Calculated properties

gas-phase dissociation Ru(allyl)I(CO)2 → RuI(CO)2 + allyl by r²SCAN-D4//ωB97X-D3(BJ) (remark: not checked against measurements) => bond dissociation energy at 0 K 2.33 eV
substrate-free ultrathin film of anatase-type TiO2 (parent space group I41/amd, (101) orientation, 6 cation layers), adsorbate-free by r²SCAN+rVV10 (remark: not checked against measurements) => surface energy (mean of both faces) 0.86 J/m², magnitude of the difference between its faces' vacuum levels 0.02 eV
amorphous InGaZnO4 of low density (4.75 g/cm³), O atom (bonded to 2 In and 1 Ga at 1.90 to 2.12 Å), defect-free, quenched sample 4 by r²SCAN with semicore states (remark: such values missed their lab check; a learned potential made the glass) => quadrupole coupling C_Q of ¹⁷O 5.67 MHz
O vacancy near the interface of SiO2 on Si3N4, 0.4 Å deep in the a-SiO2 layer measured from interface 1, bonded to 2 Si by HSE06 hybrid DFT (remark: one site in one model; the carrier is trapped on other atoms nearby; this method missed its lab check) => transition level above valence band of amorphous Si3N4 (0/-1) 3.22 eV, transition level below conduction band of amorphous Si3N4 (0/-1) 1.22 eV, transition level above valence band of amorphous SiO2 (0/-1) 5.64 eV, transition level below conduction band of amorphous SiO2 (0/-1) 1.83 eV, transition level above valence band of amorphous Si3N4 (-1/-2) 3.81 eV, transition level below conduction band of amorphous Si3N4 (-1/-2) 0.63 eV
HCOOH on Cl-precovered Mo(110) (5.3 Cl/nm²), supercell area of 1.12 nm² by rev-vdW-DF2 (remark: this method missed its lab check on clean surfaces; the layer rearranges into a higher form than its reference, and a lower one may exist) => adsorption energy (negative if bound) -1.03 eV, change in adsorption energy from the clean surface (positive if weaker) 0.67 eV
tin-doped R3m InGaZnO4 with a dopant concentration of 3.1×10²¹ cm⁻³ (25% of the indium sites), host crystal with unmixed Ga and Zn layers at its undoped r2SCAN lattice constants, regularly spaced neutral dopants, without spin-orbit effects by TASK on r²SCAN geometries (remark: not checked against measurements) => band velocity relative to the undoped band's (corrected for the array's band folding, at the Fermi surface) 1, spectral weight kept by the unfolded band (at the Fermi surface) 90 %, share of the band on Sn (at the Fermi surface) 12 %, share of the band on the replaced atom before doping (at the Fermi surface) 5.8 %
a-MgSiO3, reaction Mg-O + HF → Mg-F + H-O of one molecule with one Mg-O bond, for a single site chosen for its low-energy transition state, bond length 1.86 Å, the Mg under attack bound to 5 O and the departing O to 1 Si and 1 Mg at 148° to that bond by r²SCAN+rVV10 (remark: a learned potential made the glass; the molecule falls apart with no barrier; the attacked bond doesn't fully break) => zero-point correction to the reaction energy (from the free gas and the empty glass) 0.06 eV
monoclinic gallia, defect pair of a Ti atom occupying a Ga lattice site and a C atom occupying an O lattice site (Ti_Ga–C_O), ground-state configuration in each charge state by r2SCAN meta-GGA (remark: the pair may not be bound; its two charges lie on unlike sites or axes; not checked against measurements) => transition level above valence band (+3/+1) 1.02 eV, pressure coefficient of the transition level's height above the valence band (+3/+1) -6 meV/GPa, pressure coefficient of the transition level's depth below the conduction band (+3/+1) 51 meV/GPa
interstitial B at the coincidence interface of C54 TiSi2(001) with Ta-terminated WC-type TaN(0001), one solute atom per 1.38 nm², matched at 7:19 surface cells, rotated by 4.2°, TaN strained by -1.2% and -1.8%, with a the shortest axis and c the longest by r2SCAN meta-GGA (remark: this method missed its lab check; an idealized interface, with no sites tried inside the TaN; the host has moments that may be an artifact; the conductor would break within itself first) => Rice-Wang change in the work of separation per solute atom (negative if embrittling) (solute on the TiSi2 fracture surface) -0.10 eV, change in the work of separation per area (solute on the TiSi2 fracture surface) -0.01 J/m²
1,3-CHD/Ru(10-11), chd: 1,3-cyclohexadiene by rev-vdW-DF2 (remark: some starts fell apart, so it may be short-lived) => shortest bond from adsorbate C to surface Ru 2.16 Å, shortest bond from adsorbate H to surface Ru 1.91 Å, longest C-C bond length within the adsorbate 1.53 Å, longest C-H bond length within the adsorbate 1.16 Å
aqueous half-reaction [Ce(OH)(H2O)7]³⁺ + H⁺ + e⁻ ⇌ [Ce(H2O)8]³⁺ by r²SCAN-D4/SMD//B3LYP-D4 with 12 explicit outer waters (remark: the method's mean absolute error on like measurements is 0.30 V; Ce's f orbital was held fixed, which can move it by several kJ/mol) => standard reduction potential vs SHE 1.09 V
bare Cu(111), reaction [C2H3O2]* + Hf(NMe2)4 → NMe2* + [C2H3O2]Hf(NMe2)3* (Hf(NMe2)4 = tetrakis(dimethylamido)hafnium) at a full inhibitor layer of acetic acid (bound by AcOH → C2H3O2* + ½ H2; 6.7 per nm²), less one molecule per cell,, 1.48 nm² cell, gas at 10 Pa by transition-state theory on r²SCAN+rVV10 (remark: not checked against measurements; from a constrained structure, not a true saddle; the top may be a constrained point on the way into the layer; with estimated vibrations) => Arrhenius activation energy of the reaction from the adsorbed state (250 °C) 0.62 eV, log10 of the prefactor of the reaction from the adsorbed state in s⁻¹ (250 °C) 9.9, log10 of the rate constant of the reaction from the adsorbed state in s⁻¹ (250 °C) 3.9, log10 of the reverse rate constant in s⁻¹ (250 °C) 5.8, log10 of the forward rate per site in s⁻¹, ignoring the reverse reaction (250 °C) -3.6
aqueous Si–N cleavage of the Si(NH2)2(OH)-NHSiH3 cluster model of SiN_x with water as the reactant and NH3 as the promoter, 3 additional explicit water molecules, 1 M etchant, associative mechanism by ωB97M-V/SMD//B3LYP-D4 (remark: this method missed its lab check) => electronic energy of the third intermediate relative to the separated reactants (adduct) -36.0 kJ/mol, electronic energy of the fourth transition state relative to the separated reactants (H transfer) -35.4 kJ/mol, electronic energy of the fourth intermediate relative to the separated reactants (adduct) -50.7 kJ/mol, electronic energy of the fifth transition state relative to the separated reactants (Si-N breaks) -44.7 kJ/mol, electronic energy of the product complex relative to the separated reactants -101.0 kJ/mol
isolated Ir adatom on Co(0001) at an A step (square microfacet) by transition-state theory on r²SCAN+rVV10 with RPBE's prefactor (remark: this method missed its lab check on barriers) => rate per path of hopping along the step's foot (25 °C) 370000 s⁻¹, rate per path of hopping along the step's foot (100 °C) 8.8e+06 s⁻¹, rate per path of hopping along the step's foot (250 °C) 3.3e+08 s⁻¹, rate per path of hopping along the step's foot (400 °C) 2.4e+09 s⁻¹
first transition state in the aqueous cleavage of the Si-B bond of Si(OH)3-BH3⁻ (a cluster model of boron-doped silicon) by OH⁻, 3 further explicit waters, etchant at 1 mol/L, dissociative path; at this point: Si-B breaks and 2 H transfers by ωB97M-V/SMD//B3LYP-D4 (remark: continuum solvation is poor at so high a charge) => Si-B Wiberg bond order (bond to the leaving group) 0.58, intrinsic atomic orbital charge on the central Si 1.71 e, intrinsic atomic orbital charge on the leaving B -0.75 e
clean (10-10) surface of GaN, C atom (bonded to H and 2 C; one of 5 alike) of intact adsorbed aniline, surface coverage 1.01 nm⁻² by HSE06 ΔSCF on r²SCAN+rVV10 geometries (remark: its lab check passed, but had no case like this) => core-level C 1s binding energy (from the vacuum level of the adsorbate-free surface, calibrated to one measured line) 290.30 eV